At the PBEsol level, wurtzite AlN alloyed with Mg and Ti at 8.33% and 8.33% of the cation sites, respectively ((0001) film, -2% epitaxial strain, one Al$_{40}$Mg$_{4}$Ti$_{4}$N$_{48}$ SQS supercell) (remark: the same calculation in r2SCAN+rVV10 missed its lab check) shows an ordinary component of the high-frequency dielectric tensor, E ⊥ c of 4.95 and an ε∞ (E ∥ c) of 5.35.

At the r2SCAN level, an O atom (bonded to 1 In and 2 Ga; 3.87 Å from the defect) at interstitial H (charge +1; as a hydroxyl; nearest metals Zn at 2.4 Å, In at 2.6 Å, In at 2.6 Å, Ga at 2.9 Å and Ga at 3.0 Å) in amorphous In-Ga-Zn-O (In:Ga:Zn = 1:2:1) (remark: not checked against measurements; a learned potential made the glass; without the cell's charged background, about 0.2 eV higher per unit of positive charge; with the core hole its sign may differ) shows an initial-state contribution to the O 1s binding energy shift from the average over O atoms in the defect-free film of 0.22 eV and an O 1s binding energy shift without final-state effects, relative to the same atom in the absence of the defect of 0.25 eV.

At the r2SCAN level, an O atom (bonded to 2 In, 1 Ga and 1 Zn; 3.00 Å from the defect) at interstitial H (charge +1; as a hydroxyl; nearest metals Zn at 2.6 Å, Ga at 2.7 Å, In at 2.7 Å, Zn at 2.7 Å and Zn at 2.8 Å) in melt-quenched amorphous InGaZnO$_{4}$ (quench rate 270 K/ps) (remark: not checked against measurements; a learned potential made the glass; without the cell's charged background, about 0.2 eV higher per unit of positive charge; with the core hole its sign may differ) shows an initial-state contribution to the O 1s binding energy shift from the average over O atoms in the defect-free film of 0.25 eV and an O 1s binding energy shift without final-state effects, relative to the same atom in the absence of the defect of 0.00 eV.

At the HSE06-D3(BJ)//r2SCAN+rVV10 level, the reaction Si-H* + MoO2Cl2 → Si-Cl* + MoHO2Cl on Si(100)-(2×1), with one H on each dimer atom (1.18 nm² cell) (remark: r2SCAN+rVV10 missed its lab check on barriers) shows a saddle-point energy relative to the isolated reactants of 0.31 eV.

At the scalar-relativistic PBE0 level, the chlorine–germanium neutral-atom pair in isolation (lowest state found, referenced to the free atoms) (remark: not checked against measurements) shows a potential energy of interaction with the atoms 1.8 Å apart of -2.337 eV and a potential energy of interaction with the atoms 2 Å apart of -3.832 eV.

At the transition-state theory on rev-vdW-DF2//r2SCAN+rVV10 level, H2 adsorbed on a full inhibitor layer of acetic acid (bound by AcOH + OH* → C2H3O2* + H2O; 5.6 per nm²) on Cu$_{2}$O(100) with bridging OH at an areal density of 5.6/nm², standing in for copper's native oxide (A = 1.43 nm², P = 10 Pa) (remark: r2SCAN+rVV10 missed its lab check on layers' densities and losses; the reference surface relaxed to a lower form) shows a log10 of the fractional coverage of physisorbed or chemisorbed intact molecules in equilibrium with the gas at 250 °C, not counting reactions of -8.3.

According to ωB97M-V//ωB97X-D3(BJ), WCl$_{5}$(C$_{2}$H$_{4}$) → WCl$_{5}$ + C$_{2}$H$_{4}$ (gas phase) (remark: not checked against measurements) has a BDE at 0 K of 0.33 eV.

At the ωB97M-V//ωB97X-D3(BJ) level, gas-phase bond cleavage in HNCO⁻ yielding NCO + H⁻ (parent molecule: isocyanic acid) (remark: not checked against measurements; the ion is at best metastable) shows an energy change on dissociation at 0 K of 3.42 eV.

According to RPBE//rev-vdW-DF2, the surface reaction SiHCl* → SiCl* + H* on the Si-terminated IrSi(011) surface (axes b < a < c) (remark: the saddle has no imaginary mode on a rigid slab) has an activation energy (E$_{a}$) relative to the adsorbed reactant state of 0.29 eV.

At the ωB97X-D3(BJ) level, the oxidative addition reaction Co(CO)$_{2}$(NO) + CH$_{3}$OH → CoH(CH$_{3}$O)(CO)$_{2}$(NO) in the gas phase shows a d(O–H) of the reacting bond in the second reactant of 0.96 Å, an O-H Mayer BO (reacting bond, reactant 2) of 0.98 and a charge on the oxygen centre in the second reactant by Hirshfeld partitioning of -0.26 e.

According to RPBE, a Cr atom occupying a Si lattice site in MoSi$_{2}$ (space group No. 139) has a Cr defect site moment along the supercell's total magnetic moment of 2.62 μ_B.

According to r2SCAN+rVV10, TiI4 adsorbed on bare Cu(111) (coverage 1.14 per nm², intact) has a d$_{min}$(Ti_ads-Cu_surf) of 2.35 Å, a d$_{min}$(I_ads-Cu_surf) of 2.63 Å and a largest adsorption-induced change in I-Ti bond length of 0.368 Å.

According to optB88-vdW//rev-vdW-DF2, Hacac adsorbed on Ru(10-15) (Hacac: acetylacetone (enol)) (remark: the same calculation in rev-vdW-DF2 missed its lab check on binding energies) has a ΔG of adsorption at 200 °C and a pressure of 10 Pa, harmonic adsorbate model of -0.99 eV, a ΔG of adsorption at 300 °C and a pressure of 10 Pa, harmonic adsorbate model of -0.70 eV and a ΔG of adsorption at 400 °C and a pressure of 10 Pa, harmonic adsorbate model of -0.41 eV.

According to r2SCAN, Al-substituting Mg at the [001] symmetric tilt Σ5 (310) grain boundary in CsCl-type RuAl (on an Al site at a distance of 2.6 Å from the grain boundary plane, 1 solute atom per 0.84 nm² of boundary) (remark: not checked against measurements) has a segregation energy E$_{seg}$ (zero: solute substituting in bulk RuAl, negative: bound) of -0.26 eV.

At the PBEsol level, Hf$_{0.5}$Zr$_{0.5}$O$_{2}$, tetragonal, S.G. P42/nmc, cation sites 6.25% In and 6.25% Ta (fully relaxed, single Hf$_{14}$Zr$_{14}$In$_{2}$Ta$_{2}$O$_{64}$ SQS) (remark: the same calculation in r2SCAN+rVV10 missed its lab check) shows a ΔE vs. Pca2_1 of 49.5 meV per formula unit.

According to PBEsol, alpha-SrSi$_{2}$ (r2SCAN-relaxed structure) (remark: it has a gap, or nearly one, in some functional, so may be no metal) has a Fermi velocity averaged over the Fermi surface of 3.09 ×10⁵ m/s.

According to PBEsol on HSE06 geometries, a Cu atom occupying a Ti lattice site in rutile TiO$_{2}$ (space group No. 136) (charge 0, spin 3/2, about C1 symmetry, nucleus: Cu with 6 O at 1.96 to 1.99 Å, part of the defect and with the most spin) (remark: transition-metal guests' couplings missed their lab check; a lower, rearranged state exists; the orbital term is left out, and may be large) has a ⁶³Cu anisotropic hyperfine constant b (A∥ = a + 2b) of -6.26 MHz.

According to rev-vdW-DF2, CHCHCHCHCH adspecies on the Si termination of CoSi$_{2}$(111) has a d$_{min}$(C–Si), adsorbate C to surface Si of 1.82 Å, a d$_{min}$(C–Co), adsorbate C to surface Co of 2.01 Å and a longest C-C bond length in the adsorbate of 1.47 Å.

According to r2SCAN+rVV10, polar orthorhombic (Pca21) Hf0.5Zr0.5O2 with Sn on 18.8% of the cation sites (stress-free, one quasi-random Hf13Zr13Sn6O64 cell, uniform polarization reversal through the tetragonal structure) has a mean anion–cation relative displacement of 0.512 Å and a path-averaged dynamical charge of the anion of -1.91 e.

At the HSE06 ΔSCF on r2SCAN geometries level, a vacant O site in MgO (charge 0, atom: Mg with 5 O at 2.09 to 2.11 Å, 2.1 Å from the defect) (remark: such values missed their lab check, which had only other elements; the frozen core may make Mg's shifts 10 to 20% too large) shows a change in magnesium 2p binding energy from its perfect-crystal value of -0.35 eV.

At the r2SCAN+rVV10 level, the reaction Ru(tmm)(CO)3 → C7H5O3Ru* + H* (by C-H scission; Ru(tmm)(CO)3 = tricarbonyl(trimethylenemethane)ruthenium) at a full inhibitor layer of butanethiol (bound by BuSH → C4H9* + S* + ½ H2; 2.7 per nm²), less one molecule per cell, on clean W(110) surface (in-plane cell area 1.48 nm²) (remark: not checked against measurements; a lower path may exist; other bonds change too; the inhibitors move aside, over an unknown barrier; the top may be a constrained point on the way into the layer) shows a saddle-point energy relative to the isolated reactants of -0.94 eV and an inhibitor-induced shift in transition-state energy (inhibited minus uninhibited surface, each at its best site) of 4.84 eV.

At the rev-vdW-DF2 level, the decomposition of surface-bound CH$_{3}$C(CH$_{3}$)OH to surface-bound CH$_{3}$C(CH$_{2}$)OH and hydrogen adatom on Rh(111) shows a C-H separation at the saddle point for the dissociating bond of 1.46 Å, a magnitude of the imaginary vibrational wavenumber at the saddle point, slab kept rigid of 856 cm⁻¹, a Q$_{ads}$^TS (Bader, net) of -0.03 e and a zero-point energy correction to the forward activation energy of -0.14 eV.

At the LAK on r2SCAN geometries level, an O atom (bonded to 1 In and 2 Zn; to 1 In and 3 Zn without the defect; 1.68 Å from the defect) at an O vacancy holding two H (charge +2; as one H on metal and a hydroxyl; the missing O was bonded to 3 In; nearest metals In at 1.8 Å, In at 2.5 Å, In at 2.7 Å, Zn at 3.3 Å and In at 3.5 Å) in amorphous In-Ga-Zn-O (In:Ga:Zn = 3:1:1) (remark: such values missed their lab check; a learned potential made the glass) shows a ¹⁷O C_Q of -4.06 MHz.

According to CCSD(T)//ωB97X-D3(BJ), the gas-phase dissociative electron attachment e⁻ + ReOCl → ReO⁻ + Cl (remark: not checked against measurements; some of this molecule's thresholds have a large triples correction) has a thermochemical threshold at 0 K of 3.10 eV.

According to r2SCAN+rVV10, NEt3 adsorbed on bare α-MoO3(010) (adsorbed as the whole molecule, 0.77 per square nanometre) (remark: the gap nearly closes, so it's sensitive to the cell and method) has a q$_{ads}$ (Bader, net) of 0.65 e, a vacuum level shift ΔE$_{vac}$ due to adsorption of -1.87 eV and an absolute Hirshfeld spin moment of the adsorbate of 0.64 μ_B.

According to r2SCAN + spin-orbit coupling, Mg5Tl2 (space group Ibam) (r2SCAN structure, axes c < a < b) has a Sharvin conductance per unit area through the (111) plane of 0.422 ×10¹⁵ S/m².

At the HSE06//r2SCAN+rVV10 level, the reaction HF(g) → HF(surface, split or whole) on siloxane-bridged α-quartz SiO$_{2}$(0001) with 2.8 HF/nm² adsorbed on the bare surface (1.44 nm² slab cell) (remark: not checked against measurements; a rebuilt layer, which a real surface needn't reach) shows a mean energy of reaction for building up this coverage from zero of -1.13 eV and a coverage-averaged reaction energy, 1.4 nm⁻² → this coverage of -1.03 eV.

At the r2SCAN level, cleavage on the (110) plane of RuSi (space group Pm-3m) (cut between atomic planes 2.06 Å apart, with Ru and Si outermost on both sides) shows a cohesive stress at a rigid separation of 0.15 Å of 20.2 GPa, a cohesive stress at a rigid separation of 0.3 Å of 29.9 GPa, a cohesive stress at a rigid separation of 0.37 Å of 31.0 GPa, a cohesive stress at a rigid separation of 0.45 Å of 30.1 GPa, a cohesive stress at a rigid separation of 0.6 Å of 26.2 GPa and a cohesive stress at a rigid separation of 0.8 Å of 21.3 GPa.

According to harmonic transition-state theory on RPBE//rev-vdW-DF2, I atom transfer from adsorbed AlH$_{3}$I to the Al-terminated θ-CuAl$_{2}$(001) surface, leaving AlH$_{3}$* has a 200 °C forward rate constant, log10(k/s⁻¹) of 10.6, a 300 °C forward rate constant, log10(k/s⁻¹) of 11.0, a 400 °C forward rate constant, log10(k/s⁻¹) of 11.3 and a log10 of the backward rate constant in site⁻¹ s⁻¹ at 300 °C and unit coverages of 11.7.

At the r2SCAN + T-matrix and Boltzmann transport level, Zr on Zn's site in wurtzite ZnO (space group P63mc) (charge +2, no free-carrier scattering, 1e20 defects/cm³) (remark: this method missed its lab check on dopants that give free carriers; the defect's scattering is probably a little low; the change in the bonds probably reaches beyond the atoms calculated) shows a defect contribution to the mean phonon scattering rate at 1.5 THz of 110 ns⁻¹, a defect contribution to the mean phonon scattering rate at 2 THz of 32 ns⁻¹, a defect contribution to the mean phonon scattering rate at 3 THz of 46 ns⁻¹ and a defect contribution to the mean phonon scattering rate at 4 THz of 36 ns⁻¹.

At the ωB97M(2)//PBE0-D3(BJ) level, the gas-phase reaction Hacac → CH3CCC(CH3)O + H2O (Hacac: acetylacetone (enol)) (remark: not checked against measurements) shows a reaction enthalpy at 298 K of 177.9 kJ mol⁻¹.

According to r2SCAN, Va$_{\mathrm{Al}}$ migration in Ta$_{2}$AlC (space group No. 194) (host-atom diffusion) (remark: this method missed its lab check; diffusion in real samples may be far faster) has an E$_{a}$ for diffusion, equilibrium c$_{v}$, vs. bulk Al of 3.60 eV.